Crystal & System & Theory & Remark & ⁶⁷Zn NQCC (C_Q) [MHz] & Electric-field-gradient (EFG) asymmetry η \\
\hline
a-In-Zn-O (cation ratio In:Zn = 1:3) & Zn atom (bonded to 3 O; to 4 O without the defect; 2.82 Å from the defect) at an O vacancy with one H 3.7 Å away (charge -1; as H on metal; the missing O was bonded to 4 Zn; the metals nearest to the vacant site are Zn at 1.3 Å, Zn at 1.7 Å, Zn at 1.7 Å, Zn at 2.8 Å and In at 3.3 Å) & DFT (r2SCAN) & such values missed their lab check; a learned potential made the glass; it may ionize in a larger cell; metals trap two of the electrons, and in HSE06 such forms are almost never as stable as charge +1; includes a lasting rearrangement of the glass & 52.9 & 0.17 \\